Calculated properties

formula	system	theory	remark	log10 of the forward rate constant in s⁻¹ at 200 °C	log10 of the forward rate constant in s⁻¹ at 300 °C	log10 of the forward rate constant in s⁻¹ at 400 °C
the reaction IrO(Cp)* → Ir(Cp)* + O* on Ir(111)	-	harmonic transition-state theory on r²SCAN+rVV10//rev-vdW-DF2	the same calculation in rev-vdW-DF2 missed its lab check on barriers; an adsorbate's ring lies on the surface, and has nearly left its metal; the barrier may be far too high, as the path may not begin at the reactant's lowest pose	7.3	8.5	9.4
reaction Ru(CH2CHCHCH2)(PhEt)* → Ru(cyclo[C(CHCH3)CHCHCHCHCH])(CH2CHCHCH2)* + H* on Ru(0001) precovered with 10.1 H per nm²	1.59 nm² cell, PhEt: ethylbenzene	harmonic transition-state theory on r²SCAN+rVV10//rev-vdW-DF2	the same calculation in rev-vdW-DF2 missed its lab check on clean surfaces' barriers; an adsorbate's ring lies on the surface, and has nearly left its metal; the search may have missed a lower arrangement of the layer; may be too fast, as any rise to the separated fragments isn't counted	9.2	9.8	10.2